[LAK on r²SCAN geometries] InGaZnO4 (amorphous, quench rate = 270 K/ps), O atom (bonded to 3 In and 1 Zn at 2.07 to 2.24 Å), defect-free, melt-quenched sample 6 (remark: such values missed their lab check; a learned potential made the glass): C_Q (e²qQ/h) of ¹⁷O = -3.03 MHz
[transition-state theory on r²SCAN+rVV10] TiN(111) surface with a full O monolayer at bulk-continuation N sites, one in three O present as O-H, reaction OH* + EtOH → OEt* + H2O (EtOH = ethanol), 10 Pa gas pressure, 0.93 nm² cell (remark: this method missed its lab check on sticking probabilities): log10 of the net rate per site in s⁻¹ at 150 °C, ignoring competing reactions = -18.5, log10 of the net rate per site in s⁻¹ at 250 °C, ignoring competing reactions = -15.0, log10 of the net rate per site in s⁻¹ at 350 °C, ignoring competing reactions = -12.6, log10 of the net rate per site in s⁻¹ at 450 °C, ignoring competing reactions = -10.9
[r²SCAN+rVV10] lanthanum- and silicon-doped Pca2_1 ZrO2 with the two dopants on 12.5% and 6.25% of the cation sites respectively and 3.12% of the O sites vacant for charge compensation, zero external stress, one Zr26La4Si2O62 SQS supercell, one domain, index 1 for the long axis and 3 for the polar axis, pointing along P relative to fluorite (remark: the polar phase is strongly distorted; functionals disagree widely): clamped-ion piezoelectric constant e33 = 0.46 C m⁻², relaxed-ion minus clamped-ion piezoelectric constant e33 = -1.59 C m⁻²
[a mean-field microkinetic model on RPBE//rev-vdW-DF2 (worse than guessing on published processes)] thermal ALD of Ru on the Ru(10-15) surface from cyclopentadienyl ethyl(dicarbonyl)ruthenium and NH3, doses: 10 Pa for 2 s then 100 Pa for 10 s, with 5 s purges (remark: this model missed its lab check; every site acts as a step edge in the model; the precursor already loosens a ligand as it lands; the model has no sink for the precursor's carbon, so any that stays limits growth; self-limited growth): net growth per cycle (GPC) of Ru at 400 °C = 0.19 atoms/nm²
[PBE0-D3(BJ) on r²SCAN+rVV10 geometries] vitreous ZrO2, reaction Zr-O + H2 → Zr-H + H-O of one molecule with one Zr-O bond, one bond chosen for a low-lying TS, d(Zr–O) = 2.07 Å, ∠Zr–O–Zr = 126° and 129° from this bond, 6 O on the attacked Zr, 3 Zr on the leaving O (remark: a learned potential made the glass; the attacked bond doesn't fully break): calculated supercell band gap at Γ in the product state = 5.33 eV
[HSE06 hybrid DFT] ferroelectric LiTaO3 in R3c, substitutional phosphorus on the oxygen site (PO) (remark: a further charge may be stable; not checked against measurements): max. stable charge state q = 7 e, lower end of the stable charge-state range = -1 e
[scalar-relativistic PBE0] isolated neutral N–Hg atom pair, classical trajectories on the repulsive branch of the lowest potential curve found, at the stated c.m. energy (remark: not checked against measurements): elastic momentum-transfer cross section Q_m at 100 eV = 2.98 Å², elastic momentum-transfer cross section Q_m at 300 eV = 1.79 Å², elastic momentum-transfer cross section Q_m at 1000 eV = 0.925 Å², elastic momentum-transfer cross section Q_m at 3000 eV = 0.440 Å²
[r2SCAN meta-GGA] bixbyite In2O3 in Ia-3, substitutional carbon on the oxygen site neighboring substitutional carbon on the oxygen site (CO–CO), charge +4, C1 symmetry, local vibrational mode: the 5th highest of 6 found about its light atoms, shared by the defect's C and C (remark: its lab check passed, but had no case like this; further local modes may be missing): harmonic vibrational frequency = 759 cm-1, ω_harm (both defect ¹²C → ¹³C) = 735 cm-1
[HISS + transition-state theory with a kT/h prefactor] Si dangling-bond defect of the Si_2O≡Si type near the interface of HfO2 on Si(001), 0.6 Å into the Si from interface 2, the lower (001) face of Si against HfO2, total charge 0, reaction: Si-H → H in one of that atom's back bonds (remark: one path at one site in one model; the same calculation in HSE06 missed its lab check): log10(k_forward [s⁻¹]), ZPE included, at 125 °C = -15.3, log10(k_forward [s⁻¹]), ZPE included, at 400 °C = -3.5
[PBEsol + defect scattering theory] Al3Nb in I4/mmm, Ti on Al's site, the 2b Al site, D022 structure (remark: not checked against measurements; only the initial slope, as a whole at.% may add far less): isotropic average of the dilute-limit defect resistivity per at.% = 68.0 μΩ cm per at.%
[r2SCAN meta-GGA] beta-Si3N4, substitutional aluminum on the silicon site neighboring a silicon antisite on the nitrogen site (AlSi–SiN), charge +4, Cs symmetry, local vibrational mode: the 2nd highest of 3, mostly of atoms other than the defect's Al, in a phonon gap: fraction of the mode's kinetic energy on one N atom 2.02 Å from the defect Al atom = 0.29, KE(N)/KE(mode) for N at 1.98 Å from defect Al (higher ratio of 2 such atoms) = 0.25, squared amplitude of the normalized mass-weighted eigenvector on a N atom close to the defect = 0.08, proportion of the vibrational mode's kinetic energy carried by an N neighbour 1.98 Å away from the Al of the defect (lesser share of 2 such neighbours) = 0.04
[GGA-PBEsol] wurtzite Al0.67Sc0.33N with Y on 8.33% of the cation sites, (0001) film at +2% biaxial strain, one quasi-random Al28Sc16Y4N48 cell, single domain (remark: not checked against measurements): second-order elastic constant C11 = 256 GPa, second-order elastic constant C12 = 143 GPa, second-order elastic constant C13 = 130 GPa, second-order elastic constant C33 = 130 GPa, second-order elastic constant C44 = 108 GPa
[r2SCAN meta-GGA] In-Ga-Zn oxide (amorphous, 2:1:1 metal atomic ratio), In atom (with a share of the trapped electrons; neighbours O at 2.05, 2.13, 2.23 and 2.33 Å; nearest metal In at 2.72 Å; 5.37 Å from the defect) at interstitial H (charge -1; as a hydroxyl; nearest metals Zn at 2.5 Å, Zn at 2.6 Å, Ga at 2.7 Å, In at 2.8 Å and Ga at 3.0 Å) (remark: such values missed their lab check, which had only other elements; a learned potential made the glass; the structure isn't a minimum in HSE06; metals trap two of the electrons, and in HSE06 such forms are almost never as stable as charge +1; includes a lasting rearrangement of the glass): indium-115 quadrupolar coupling C_Q = -209 MHz, EFG tensor asymmetry = 0.67
[ωB97X-D3(BJ)] gaseous WCl5(NHMe)⁺, doublet, cation of: pentachloro(methylamido)tungsten (remark: the ion is at best metastable): smallest tungsten–chlorine internuclear separation (central atom to ligand) = 2.191 Å, longest W–Cl distance from the central atom to a ligand = 2.254 Å, tungsten–nitrogen distance = 2.214 Å, min ∠Cl-W-Cl = 89 °, largest ∠Cl–W–Cl = 164 °, narrowest Cl–W–N angle = 81 °
[LAK on r²SCAN geometries] R3m-phase InGaZnO4 doped on the In site at Ce/(Ce + In) = 25 at.% (3.1×10²¹ Ce atoms/cm³), host crystal with unmixed Ga and Zn layers at its undoped r2SCAN lattice constants, regularly spaced neutral dopants, without spin-orbit effects (remark: not checked against measurements; dopant states pin the Fermi level, so the carrier count is an estimate): mean energy of the third-lowest majority-spin Ce f level in the conduction band (above the valence band edge) = 4.81 eV, bottom of the third-lowest majority-spin Ce f level in the conduction band (above the valence band edge) = 4.37 eV, top of the third-lowest majority-spin Ce f level in the conduction band (above the valence band edge) = 5.07 eV, filling of the third-lowest majority-spin Ce f level in the conduction band = 0.0 %, share on Ce of the third-lowest majority-spin Ce f level in the conduction band = 94 %
[rev-vdW-DF2] adsorbed OH on the (111) surface of iridium, in-plane cell area 1.03 nm² (remark: at best metastable in rev-vdW-DF2; lies above a mixture of thinner and denser layers in rev-vdW-DF2): average formation energy per adsorbate with respect to H2O and H2 gases, 3.9 adsorbates/nm² = 0.01 eV, average formation energy per adsorbate with respect to H2O and H2 gases, 9.7 adsorbates/nm² = -0.02 eV
[scalar-relativistic Hartree-Fock] isolated neutral Y–Cd atom pair, lowest unrestricted SCF solution located (remark: unlike r2SCAN's): number of unpaired electrons (n_α − n_β) at r = 0.3 Å = 3, number of unpaired electrons (n_α − n_β) at r = 0.45 Å = 5, number of unpaired electrons (n_α − n_β) at r = 0.5 Å = 5
[HSE06-D3(BJ) on r²SCAN+rVV10 geometries] one chlorine atom on defect-free free-standing single-layer hexagonal BN (remark: r2SCAN+rVV10 missed the one such barrier measured; bonds of the sheet break open; partly strain, at r2SCAN+rVV10's lattice constant): E(TS) − E(sheet) − E(free atom) for passage through the sheet = 9.19 eV, energy relative to ½ Cl2 (at the transition state for passing through) = 10.50 eV
[RPBE on r²SCAN geometries] NiSi in Pnma, vacancy-mediated yttrium diffusion, Ni sublattice, paired with V_Ni, lattice parameters b < a < c (remark: not checked against measurements; the host rearranges differently round the pair and the lone vacancy): solute–vacancy binding energy (positive = attractive) = 1.59 eV
[HSE06 on r²SCAN geometries] Y-substituted ZnO (P63mc, Zn-site dopant fraction 2.78%, dopant concentration 1.2×10²¹ cm⁻³), neutral dopants in a periodic supercell, undoped r2SCAN lattice parameters, without SOC (remark: not checked against measurements): Ω_cell × rms electron–dopant matrix element M_kk′ for k and k′ 0.60 Å⁻¹ apart at 1.05 eV from the band edge = 35 eV Å³
[LAK on r²SCAN geometries] a-In-Zn-O (cation ratio In:Zn = 1:3), In atom (bonded to 5 O; 3.82 Å from the defect) at an O vacancy (charge +2; the missing O was bonded to 2 In and 2 Zn; nearest metals In at 2.1 Å, Zn at 2.6 Å, Zn at 2.6 Å, In at 2.7 Å and Zn at 3.2 Å) (remark: such values missed their lab check, which had only other elements; a learned potential made the glass; includes a lasting rearrangement of the glass): indium-115 quadrupolar coupling C_Q = 256 MHz
[scalar-relativistic Hartree-Fock] isolated neutral Na–Al atom pair, classical trajectories on the repulsive branch of the lowest potential curve found, at the stated c.m. energy (remark: not checked against measurements): elastic momentum-transfer cross section Q_m at 100 eV = 2.33 Å², elastic momentum-transfer cross section Q_m at 300 eV = 1.32 Å², elastic momentum-transfer cross section Q_m at 1000 eV = 0.531 Å², elastic momentum-transfer cross section Q_m at 3000 eV = 0.211 Å²
[r²SCAN + Landauer transport] the fcc Cu(111) / Zr-terminated CrB-type ZrSi(010) junction, listed from the bottom up, matched at 15:6 surface cells, strained by up to 1.5%, close-packed rows parallel (remark: this method missed its lab check on sharp joins of pure metals; an idealized interface): RA product = 3.98 fΩ m², electron reflection coefficient R (mean), bottom Cu side incidence = 85.2 %, averaged electron reflection probability from the overlying ZrSi side = 46.2 %, Landauer conductance per unit area = 0.1649 ×10¹⁵ S/m²
[r²SCAN+rVV10] MoCl5 on Mo(110) precovered with 0.5 ML O in threefold hollow sites, (2×1) cell, undissociated, 0.89 molecules/nm² (remark: not checked against measurements; partly dissociated, with a bond stretched by over 18%; at best metastable, as a reacted form is lower in r2SCAN+rVV10): adsorption energy, negative when adsorption is favourable = -2.51 eV
[harmonic transition-state theory on rev-vdW-DF2] the reaction CH3CH2CH* → CH3CH2C* + H* on Si/Ti-terminated C54-TiSi2(131) (axes a < b < c) (remark: this method missed its lab check on barriers): log10 of the forward rate coefficient in s⁻¹ at 200 °C = 5.5, log10 of the forward rate coefficient in s⁻¹ at 300 °C = 6.8, log10 of the forward rate coefficient in s⁻¹ at 400 °C = 7.8, log10 of the reverse reaction rate per site in s⁻¹ at unit coverages and 300 °C = 8.7
[RPBE//rev-vdW-DF2] reaction Mo(N(CH3)2)4* → Mo(N(CH3)2)3* + N(CH3)2* on Si-terminated tetragonal MoSi2(112) precovered with 15.7 Si per nm², in-plane cell area 1.65 nm² (remark: the barrier may be too high, as the path starts above the reactants' lowest state; the search may have missed a lower arrangement of the layer; the layer is metastable; the clean surface's value is doubtful; the clean surface's cell may differ in width; it binds differently on the clean surface): TS energy shift, covered minus clean surface, gas-referenced = -0.69 eV
[r²SCAN-D4//ωB97X-D3(BJ)] the gas-phase ion-pair formation e⁻ + SiF3(OMe) → SiF3⁻ + OCH3⁺ (rearranged) + e⁻ (remark: not checked against measurements): thermochemical reaction threshold ΔE(0 K) = 10.33 eV
[PBE0-D3(BJ) on r²SCAN+rVV10 geometries] vitreous Si4O5N2, reaction Si-O + NH3 → Si-NH2 + H-O of one molecule with one Si-O bond, at one Si–O–Si bridge of 91° chosen for a low-energy transition state and product, scissile bond 1.67 Å, 3 O and 1 N around the attacked Si, 2 Si around the leaving O (remark: barely checked against measurements; a learned potential made the glass; other bonds change too; probably about 0.2 eV too low, to judge by coupled cluster on molecules; the highest of 2 saddles; the molecule is no longer intact at the start): ΔE‡ relative to the molecule's lowest minimum beside the bond = 0.89 eV
[scalar-relativistic r²SCAN] isolated neutral Li–Ni atom pair, μ < 0 if Ni is δ−, lowest-energy electronic solution found: μ(R = 0.07 Å) = -0.56 D, μ(R = 0.1 Å) = -0.73 D, μ(R = 0.125 Å) = -0.77 D, μ(R = 0.15 Å) = -0.79 D, μ(R = 0.2 Å) = -0.86 D, μ(R = 0.25 Å) = -0.99 D
[ωB97M-V//ωB97X-D3(BJ)] gas-phase dissociation BCl3(PH3)⁺ (in loosely held pieces) → BCl3⁺ + PH3 (remark: not checked against measurements; DFT may falsely share the charge between the ion's pieces): dissociation energy at 0 K = 2.16 eV
[transition-state theory with Eckart tunneling on PW6B95-D3(BJ)//ωB97X-D3(BJ)] gas-phase reaction Hf(CH3O)(MeCp)2(CH3) + cyclo[NHSiH2NHSiH2] → Hf(cyclo[NSiH2NHSiH2])(CH3O)(MeCp)(CH3) + MeCpH, second reactant: a molecular model of a silazane ring of two Si; surface modeled: silicon nitride; MeCpH: 1-methylcyclopentadiene (remark: not checked against measurements; a structure keeps a stray imaginary mode): log10 rate constant (cm3 molecule-1 s-1, 100 °C, high-P limit) = -30.7, log10 rate constant (cm3 molecule-1 s-1, 200 °C, high-P limit) = -27.6, log10 rate constant (cm3 molecule-1 s-1, 300 °C, high-P limit) = -25.5, log10 rate constant (cm3 molecule-1 s-1, 400 °C, high-P limit) = -24.0
[r²SCAN-D4/SMD//B3LYP-D4] breaking of the silicon-silicon bond in Si(OH)3-SiH2OH (a molecular model of silicon) by liquid water, associative reaction in pure water with 3 more waters included explicitly (remark: this method missed its lab check): ΔG_RC relative to isolated reactants (T = 25 °C) = -4.5 kJ mol⁻¹, Gibbs free energy of the first intermediate (adduct) relative to the separated reactants at 25 °C = 73.1 kJ mol⁻¹, Gibbs energy ΔG of the 2nd intermediate (addition complex) relative to the infinitely separated reactants at 25 °C = 42.5 kJ mol⁻¹, Gibbs energy of the third transition state relative to the separated reactants (Si-Si breaks and H transfer, 25 °C) = 98.9 kJ/mol, G(Int3) − G(separated reactants) at 25 °C (Int3: bond cleaved, new group on the centre) = 57.3 kJ mol⁻¹, G(TS4) − G(separated reactants) at 25 °C (TS4 involving 3 H transfers) = 54.0 kJ mol⁻¹